First-principles data

## Sb4Se3 (R-3m)
r²SCAN+D3(BJ) results
average DOS within approximately ±0.4 eV of the Fermi level: 0.100 states/eV per atom

## LaIrGe (001) (P2$_{1}$3, no. 198), 12.9 Å thin film
HSEsol+SOC results
E$_{vac}$ − E$_{F}$: 3.52 eV

## AgCu$_{4}$In (F-43m, no. 216), neutral Cu monovacancy (V$_{\mathrm{Cu}}$), supercell size: 24 atoms
PBEsol results
average DOS within approximately ±0.4 eV of the Fermi level: 0.341 states/eV per atom

## Au4In4Sn3Bi (Pm)
r²SCAN results
E$_{form}$: -0.14 eV/atom

## A15 Mo$_{3}$Ir, La substitutional on Mo (La$_{\mathrm{Mo}}$), substitution level 1/24
PBEsol results
average DOS within approximately ±0.4 eV of the Fermi level: 1.107 states/eV per atom

## Ni$_{3}$GeSi$_{2}$ (100) (P2$_{1}$/m, no. 11), 11.4 Å thin film
r²SCAN+rVV10 results
E$_{vac}$ − E$_{F}$: 4.87 eV

## CaCuO$_{2}$ (P4/mmm, no. 123), In substitutional on Ca (In$_{\mathrm{Ca}}$), substitution level 1/8
PBEsol results
substitution energy E$_{sub}$: 3.43 eV

## Co$_{6}$Ni$_{3}$Cu (110) (Amm2, no. 38), 7.6 Å thin film
HSE06 results
theoretical E$_{g}$: 0.00 eV

## Cr$_{8}$Ru$_{5}$ (10-11) (R-3m, no. 166), 3.9 Å thin film
r²SCAN results
E$_{vac}$ − E$_{F}$: 4.47 eV

## Ta$_{2}$W$_{4}$CN$_{5}$ (P3m1, no. 156), neutral N monovacancy (V$_{\mathrm{N}}$) (site 5 of 5), supercell size: 48 atoms
optB88-vdW results
average DOS within approximately ±0.4 eV of the Fermi level: 0.391 states/eV per atom

## Pb$_{3}$S$_{2}$I$_{2}$, slab model of the (110) surface, ~12 Å thick, indexed on the ordered crystal's axes, outermost Pb replaced by Ge
HSEsol results
theoretical E$_{g}$: 2.38 eV

## rhombohedral barium bismuthate, Mg substitutional on Bi (Mg$_{\mathrm{Bi}}$) (site 1 of 2), 12.5% Mg doping
PBEsol results
average DOS within approximately ±0.4 eV of the Fermi level: 0.089 states/eV per atom

## Sc$_{2}$Co$_{3}$Cu$_{2}$Au$_{2}$ (Fmm2, no. 42)
BEEF-vdW results
net magnetization: 0.35 μB/atom

## FeAl$_{6}$Si$_{2}$ (10-10) (P-62m, no. 189), 11.5 Å thin film
HSE06 results
theoretical E$_{g}$: 0.00 eV

## InGaNSb (Pmn2$_{1}$, no. 31)
GAM results
average DOS within approximately ±0.2 eV of the Fermi level: 0.158 states/eV per atom

## MgZrTiO$_{5}$ (Cmc2$_{1}$, no. 36), Sb substitutional on Ti (Sb$_{\mathrm{Ti}}$), substitution level 1/6
r²SCAN+D3(BJ)-ATM results
net spin magnetisation per cell: 1 μ_B
maximum local spin moment: 0.165 μ_B